First-principles data

HSE06+D3 predicts that AlCl₆Sc (C2, monoclinic) has a mean Sc-site bond distance (CN = 6) of 2.487 Å.
r2SCAN meta-GGA gives Al₃Mg₂O₈Sc (Cm, monoclinic) a mean Sc-site bond distance (CN = 6) of 2.079 Å.
r2SCAN meta-GGA predicts that NbO₈Sc₂Ta (P2, monoclinic) has a mean Sc-site bond distance (CN = 6) of 2.119 Å.